We ran SevenNet-0 (machine-learned potential) on orthorhombic YHfB4 (space group #71) and found that its formation energy is -0.78 eV/atom. We ran rMGGAC on tetragonal Sr2CaSbBr2Cl (space group #123) (remark: doubtful: the run may have ended in a false, metastable or unconverged electronic or spin state) and found that its hole mass (harmonic mean over directions) is 0.432 m_e. When trigonal Zr2PdAu3Al2 (space group #156) is calculated with EAM (force field), the bulk modulus is 99 GPa. When half-Heusler CuMgBi (space group #216) (at 3 GPa) is calculated with DFT (PBEsol), the volume is 20.3 Å³/atom. We ran DFT (PBEsol) on tetragonal Sc2ZrIn (space group #123) and found that its elastic constant C13 is 66.86 GPa, its elastic constant C33 is 96.45 GPa, its elastic constant C44 is 75.12 GPa, its Poisson's ratio (Hill average) is 0.257, its longitudinal speed of sound in a polycrystal is 4.969 km/s and its transverse speed of sound in a polycrystal is 2.841 km/s. We ran DFT (r2SCAN) on ZnAg2TiS4 (space group I-4) and found that its hole mass (harmonic mean over directions) is 1.069 m_e. We ran DFT (r2SCAN) on cubic ZrMnCoGe (space group #216) (+3% biaxial strain in the (001) plane) and found that its volume is 14.1 Å³/atom. When Cu2HgSiS4 (space group Pc) is calculated with hybrid DFT (HSE06) (remark: without LO-TO splitting), the highest zone-center phonon frequency is 526 cm-1.